| Formula | Space group | System | Functional | Result | experimental value |
|---|---|---|---|---|---|
| monoclinic InSc3S6 | C2, no. 5 | - | DFT-HSE06 | computed minimum direct energy gap 2.39 eV | - |
| monoclinic LSO | P21/c, no. 14 | - | DFT-r2SCAN | mass per unit volume 7.83 g cm⁻³; energy relative to competing phases 18 meV atom⁻¹; cohesive energy Ec 7.04 eV per atom | Lu2SiO5 (C2/c): density = 7.4 g/cm³ |
| monoclinic Fe2K4O5 | P21/c, no. 14 | - | DFT-r2SCAN | largest atom-resolved magnetic moment 3.48 Bohr magnetons; Js 0.00 T; energy gain of the FM state over the most stable alternative spin configuration -287 meV per magnetic atom | - |
| monoclinic WSn2O5 | P21/c, no. 14 | - | HSE06+D3 | magnetic moment per atom 0.00 Bohr magnetons per atom | - |
| NaCl-type barium polonide | - | - | derived from AMSET without the carriers' screening of phonons (r²SCAN's bands fitted to HSE06's, with spin-orbit coupling), and from the phonons' Boltzmann equation (r²SCAN) | n-type zT_max at 900 K with κ_lat extrapolated from 300 K 0.529 | - |
| (0001)-oriented trigonal CuBiTe2 surface | P3m1, no. 156 | - | DFT-r2SCAN | γ_surf 0.14 J m⁻² | - |
| La2Rh4Ga3 | Cmce | - | DFT-r2SCAN | magnetic moment per atom 0.00 Bohr magnetons per atom | - |
| half-Heusler NbRuSb | F-43m | - | DFT-r2SCAN | mass per unit volume 8.97 g cm⁻³; energy relative to competing phases -215 meV atom⁻¹; cohesive energy Ec 5.62 eV per atom | - |
| rhombohedral Ni3Sc2Si | R-3m, no. 166 | - | DFT-r2SCAN | shear modulus of elasticity 87 GPa; Young's modulus of elasticity 219 GPa | - |
| SrCaYBiO6 | P-1 | wavelength: 589 | HSE06 with independent particles, at long wavelengths | static refractive index (HSE06, independent-particle approximation) 1.94; static birefringence Δn (HSE06, IPA) 0.019 | - |
| monoclinic magnesium oxalate | P21/c, no. 14 | - | DFT-r2SCAN | ΔHf -1.78 eV per atom | MgC2O4 (phase not stated): formation enthalpy = -1269 kJ/mol (298 K) |
| (201)-oriented orthorhombic PbNaF3 surface | Pnma, no. 62 | - | DFT-r2SCAN | γ_surf 0.35 J m⁻² | - |